DFT results

LAK gives Fe2PdCo3Ni3 (P31m) a magnetic moment per atom of 1.53 μ_B/atom.
DFT-PBEsol gives tripotassium hexafluorocobaltate (No. 225) a magnetic moment per atom of 0.40 μ_B/atom.
DFT-PBEsol gives Mo3CrC2N2(11-20) (No. 164) (t_film = 4.2 Å) a magnetic moment per atom of 0.07 μ_B/atom.
DFT-PBEsol gives CuMgO2 (No. 31) a magnetic moment per atom of 0.19 μ_B/atom.
DFT-PBEsol gives FeCo(010) (No. 67) (t_film = 7.9 Å) a magnetic moment per atom of 2.18 μ_B/atom.
DFT-PBE predicts that an ultrathin sheet of tolbachite (copper dichloride) (3 ML) has a magnetic moment per atom of 0.33 μ_B/atom.
DFT-PBE predicts that Ni2CoFe3 (No. 47) has a magnetic moment per atom of 1.77 μ_B/atom.
DFT-r2SCAN predicts that half-Heusler BiPtDy has a magnetic moment per atom of 1.63 μ_B/atom.
PBE+D3(BJ) gives Ge2WCrTe6 (No. 146) (remark: doubtful) a magnetic moment per atom of 0.48 μ_B/atom.
DFT-r2SCAN gives the (001) surface of Mn2AlSb (P21) (14.8 Å film) a magnetic moment per atom of 1.53 μ_B/atom.
DFT-r2SCAN gives Ga4Fe2WMoGe4 (No. 121) a magnetic moment per atom of 0.46 μ_B/atom.
PW91 gives Pt3Ni2PdFeMn (No. 38) a magnetic moment per atom of 1.19 μ_B/atom.
rSCAN predicts that L12-ordered Pd3Co has a magnetic moment per atom of 0.83 μ_B/atom. Measurements on Pd3Co (phase not stated) find a saturation moment per atom of 0.84 μB.
DFT-PBE gives the (11-20) surface of Co2PtNi2 (R3m) (7.7 Å film) a magnetic moment per atom of 1.07 μ_B/atom.
DFT-PBE predicts that MnCaSi (No. 129) has a magnetic moment per atom of 0.66 μ_B/atom.
DFT-r2SCAN gives NiCo3SiGe (No. 6) a magnetic moment per atom of 0.41 μ_B/atom.
DFT-PBEsol predicts that the (010) surface of RhCo2 (Immm) (9.0 Å film) has a magnetic moment per atom of 1.55 μ_B/atom.
DFT-PBEsol gives NiCoCaAs2 (No. 119) a magnetic moment per atom of 0.18 μ_B/atom.
DFT-PBE gives hexagonal close-packed nickel(10-10) (t_film = 4.3 Å) a magnetic moment per atom of 0.71 μ_B/atom.
rVV10 gives a film with its surfaces parallel to the (101) planes of Co2CaAs2 (slab thickness of about 11 Å, indexed in the ordered cell, As atoms nearest the surface replaced with Sb) a magnetic moment per atom of 0.00 μ_B/atom.
revPBE predicts that NiCoFeAl (No. 139) has a magnetic moment per atom of 1.09 μ_B/atom.
DFT-PBEsol predicts that manganese monoarsenide(001) (No. 62) (t_film = 8.9 Å) has a magnetic moment per atom of 1.02 μ_B/atom.
SCAN gives NiPt (No. 12) a magnetic moment per atom of 0.67 μ_B/atom. Experimentally, NiPt (disordered, Fm-3m) has a saturation moment per atom of 0.25 μB (disordered, vibrating sample magnetometer).
DFT-r2SCAN gives the (11-20) surface of CoPdNi (P3m1) (6.5 Å film) a magnetic moment per atom of 1.05 μ_B/atom.